At the r2SCAN+rVV10//rev-vdW-DF2 level, the reaction TiCpCl3* → Ti(cyclo[CCHCHCHCH])Cl3* + H* on Si-terminated C49-TiSi2(021) (axes a < c < b) (remark: the same calculation in rev-vdW-DF2 missed its lab check; an adsorbed state has a lower form, perhaps behind a barrier; further bonds break past the saddle) shows an activation barrier from the adsorbed reactant of 1.05 eV.

According to r2SCAN+rVV10//rev-vdW-DF2, the reaction MoO2(acac)2* → MoO2(CH3C(O)CC(CH3)O)(acac)* + H* on Mo(110) precovered with 9.1 CO per nm² (1.75 nm² cell, acac: acetylacetonate) (remark: the same calculation in rev-vdW-DF2 missed its lab check on clean surfaces' barriers) has an activation barrier from the adsorbed reactant of 0.84 eV, an energy of the transition state relative to the gas-phase reactant of -3.55 eV and an energy of the transition state less that on the clean surface, both relative to the gas of 2.44 eV.

According to rev-vdW-DF2, CH3CH2OH* dissociation to CH2CH2OH* + H* on O/Ru(0001) with 9.8 O atoms/nm² (supercell area of 1.02 nm²) (remark: this method missed its lab check on clean surfaces' barriers) has an activation barrier from the adsorbed reactant of 0.95 eV, a reverse activation barrier from the separately adsorbed products of 0.31 eV and an energy of the transition state less that on the clean surface, both relative to the gas of 0.03 eV.

According to rev-vdW-DF2, the elementary step *CH3CH2CH2C → *CH3CH2CHC + *H on tetragonal-phase MoSi2(110) with mixed Mo/Si termination (remark: this method missed its lab check) has an activation barrier from the adsorbed reactant of 0.64 eV.

At the RPBE//rev-vdW-DF2 level, the reaction CHCHCC* → C2H2* + C2* on Al/Cu-terminated η2-CuAl(001) (axes b < c < a) shows an activation barrier from the adsorbed reactant of 1.35 eV.

At the rev-vdW-DF2 level, the reaction Ru(CO)2* → Ru(CO)* + CO* on Al/Ru-terminated RuAl(110) (remark: this method missed its lab check) shows an activation barrier from the adsorbed reactant of 0.37 eV.

According to rev-vdW-DF2, Rh(acac)(CO)2(a) → Rh(CH3C(O)CHC(CH2)O)(CO)2(a) + H(a) over Rh(111) with 3.8 nm⁻² of preadsorbed CO (1.57 nm² cell, acac: acetylacetonate) (remark: this method missed its lab check on clean surfaces' barriers) has an activation barrier from the adsorbed reactant of 0.46 eV, an energy of the transition state relative to the gas-phase reactant of -3.05 eV and an energy of the transition state less that on the clean surface, both relative to the gas of -0.12 eV.

At the rev-vdW-DF2 level, the reaction CH3CH2CH2CH* → CH3CH2CH2C* + H* on Pt(111) (remark: this method missed its lab check) shows an activation barrier from the adsorbed reactant of 0.18 eV.

According to rev-vdW-DF2, the reaction Al(N(CH3)2)F2* → Al(N(CH3)2)F* + F* on Al-terminated D023-ZrAl3(110) (remark: this method missed its lab check) has an activation barrier from the adsorbed reactant of 0.47 eV and an energy of the transition state relative to the gas-phase reactant of -2.20 eV.

According to rev-vdW-DF2, the decomposition of surface-bound CH3CH2I to surface-bound CH2CH2I and H on Ir(111) with 2.9 coadsorbed CH2CHCH2 per nm² (supercell area of 1.03 nm²) (remark: this method missed its lab check on clean surfaces' barriers; the layer rearranges into a higher form than its reference, and a lower one may exist; further bonds break past the saddle) has an activation barrier from the adsorbed reactant of 0.34 eV, a reverse activation barrier from the separately adsorbed products of 0.31 eV and an energy of the transition state less that on the clean surface, both relative to the gas of 0.47 eV.

According to optB88-vdW//rev-vdW-DF2, SiH4* → SiH3* + H*, Co/Si-terminated CoSi(100), 3.2 Me-amd nm⁻² precoverage (1.56 nm² cell, Me-amd: N,N'-dimethylacetamidinate) (remark: the same calculation in rev-vdW-DF2 missed its lab check on clean surfaces' barriers; it may split as it lands; the layer has a lower arrangement that the search missed) has an activation barrier from the adsorbed reactant of 0.36 eV.

According to rev-vdW-DF2, the reaction Al(iPr-amd)Cl2* → AlCl2* + iPr-amd* on Al/Cu-terminated θ-CuAl2(101) (iPr-amd: N,N'-diisopropylacetamidinate) (remark: this method missed its lab check) has an activation barrier from the adsorbed reactant of 1.06 eV and an energy of the transition state relative to the gas-phase reactant of -0.07 eV.

At the RPBE//rev-vdW-DF2 level, decomposition of adsorbed Hf(HBr)(NH)Br to adsorbed Hf(NH)Br and adsorbed HBr on Hf/N-terminated HfN(100) (remark: freeing the products takes more than this barrier; a reactant or product has no intact minimum; further bonds break past the saddle) shows an activation barrier from the adsorbed reactant of 0.07 eV.

At the optB88-vdW//rev-vdW-DF2 level, the cleavage of SiH2Cl2* into SiHCl2* and H* on the (111) face of Ni/Si-terminated NiSi predosed with 0.6 iPr-dad per square nanometre (1.54 nm² cell, iPr-dad: 1,4-diisopropyl-1,4-diazabutadiene) (remark: the same calculation in rev-vdW-DF2 missed its lab check on clean surfaces' barriers) shows an activation barrier from the adsorbed reactant of 0.37 eV, a reverse activation barrier from the separately adsorbed products of 1.73 eV and an energy of the transition state relative to the gas-phase reactant of -0.19 eV.

At the r2SCAN+rVV10//rev-vdW-DF2 level, AlH(CH3)2* → AlH(CH3)* + CH3* on the (111) face of Al3Sc, Al/Sc-terminated, with 5.2 I nm⁻² preadsorbed (supercell area of 1.16 nm²) (remark: the same calculation in rev-vdW-DF2 missed its lab check on clean surfaces' barriers; an adsorbed state may be short-lived; only an estimate, as no saddle converged) shows an activation barrier from the adsorbed reactant of 0.77 eV.